With SevenNet-0 (machine-learned potential), we obtain for a (001) slab of FeSi-type PtAl (d_slab = 7.3 Å) a specific surface energy of 1.07 J/m^2.

Calculations on a (110) slab of V2MoFe (space group #225) (d_slab = 6.2 Å) with LDA yield a workfunction of 5.14 eV.

With HSE06+D3(BJ), we obtain for a chlorine-on-fluorine substitution (ClF) (site 6 of 6) in ZnAs2F12 (space group #2) (sublattice concentration 1/36) (remark: doubtful: it includes the strain energy of another functional's geometry) a substitution energy E_sub of 2.16 eV.

With r²SCAN+D4, we obtain for a neutral phosphorus self-interstitial (P_i) in In4Ga3P2As5 (space group #160) (42-atom cell, chemical potentials of the pure elements) (remark: doubtful: it includes the strain energy of another functional's geometry) an E_f of 1.96 eV.

Calculations on Na2HOBr (space group P21/m) with r2SCAN yield a heat of formation of -1.62 eV atom⁻¹.

With HSE06, we obtain for the (10-10) surface of Ba2Al (space group P-62m) (22.7 Å film) a calculated band gap Eg of 0.00 eV.

With PBEsol, we obtain for ZrTa2WC4 (space group #119) a V/N of 11.1 A^3/atom.

Calculations on a film, in (100) orientation, of CaCo4As2 (thickness t ≈ 14 Å (ordered-cell indices)) with HSE06 (remark: doubtful) yield a workfunction of 4.83 eV.